compound	symmetry	system	functional	remark	calculated band gap [eV]
Ta3W2Mo	P3m1	(11-20) surface, 6.8 Å film	DFT-HSE06	-	0.00
(010)-oriented Al5Ru6Ti surface	Cmmm, #65	19.0 Å thick	HISS	-	0.00
YMg2As2	-	(11-20)-oriented film, thickness ≈ 11 Å, indices referred to the ordered cell, Al substituted for the outermost Mg	DFT-HSE06	-	0.00
YZrGe	P4/nmm	(100) surface, 8.3 Å film	DFT-r2SCAN	-	0.00
(100)-oriented CuAgMg4 surface	I422, #97	9.7 Å thick	DFT-HSE06	-	0.00
TiSnSe4	P2/c	-	DFT-r2SCAN	-	0.31
Ag2TeS3	Cc	(010) surface, 5.7 Å film	HISS+SOC	-	2.95
CdAt2	P-3m1	-	HSE06+D3	-	2.20
AsO	P-1	-	r²SCAN+D3(BJ)	-	0.00
fergusonite LuNbO4	C2/c	-	sX-LDA	-	5.14
PbSn3Si2	I-4m2, #119	-	DFT (LDA)	-	0.00
(101)-oriented Sn4Rh surface	P4/nbm, #125	8.5 Å thick	MS0	-	0.00
(10-10)-oriented FeBa3Sb2O6 surface	P-3m1, #164	5.0 Å thick	vdW-DF	not the ground state	0.00
Ni3Rh4Pt	Pmm2, #25	-	r²SCAN+rVV10	-	0.00
Mg2LaZn4	I4/mmm	(100) surface, 6.9 Å film	DFT-HSE06	-	0.00
ordered Zn0.125Cd0.875S0.25Se0.5Te0.25	Imm2, #44	-	DFT-HSE06	-	0.96